Computed values

crystal  system  functional  remark  reverse barrier (from the adsorbed products) [eV]
α-cristobalite SiO2(101) with 4.9 Si-H per nm²  etch step (*O)3SiH + HF(g) + NH3(g) → (*O)2SiHF + *OH + NH3(g) (HF breaking the Si-O back bond, with NH3 as the proton's relay), cell area 1.63 nm²  HSE06-D3(BJ)//r²SCAN+rVV10  r2SCAN+rVV10 missed its lab check on barriers; a higher saddle may lie on the way; the saddle covers only a later part of the step; the saddle covers only part of the step  0.13
(111) face of silicon with all top-layer atoms singly terminated by OH  etch step (*Si)3Si(OH) + HCl(g) → (*Si)3SiCl + H2O(g) (HCl replacing OH), cell area 1.15 nm²  HSE06-D3(BJ)//r²SCAN+rVV10 with a CCSD(T) cluster correction  r2SCAN+rVV10 missed its lab check on barriers; a higher saddle may lie on the way; a lower path may exist; the saddle covers only a later part of the step; the saddle covers only part of the step  0.62